Calculated properties

| crystal | symmetry | case | theory | remark | result |
|---|---|---|---|---|---|
| ordered Ga0.25Al0.75P | P-43m, No. 215 | substitutional Cu on the Al site, ordered alloy | DFT-HSE06 | this method missed its lab check on levels | E_ZPL (electron capture, initial charge -1) 1.09 eV; Franck–Condon shift for electron capture at charge -1 0.20 eV; mean phonon energy Eph for capture of an electron by the -1 charge state 34 meV; lower-bound Huang-Rhys factor for capture of an electron by the defect with charge -1 5.8; classical barrier for nonradiative electron capture in the -1 charge state 0.99 eV; peak emission energy Eem for electron capture at charge -1 (if radiative) 0.89 eV |
| InAl3As4 | P-43m | interstitial Pt, an ordered alloy | DFT-HSE06 | a lower state may be missing; this method missed its lab check on levels | E_ZPL (electron capture, initial charge +1) 1.74 eV; Franck–Condon shift for electron capture at charge +1 0.42 eV; mean phonon energy Eph for capture of an electron by the +1 charge state 23 meV; lower-bound Huang-Rhys factor for capture of an electron by the defect with charge +1 18.4; classical barrier for nonradiative electron capture in the +1 charge state 1.04 eV; peak emission energy Eem for electron capture at charge +1 (if radiative) 1.32 eV |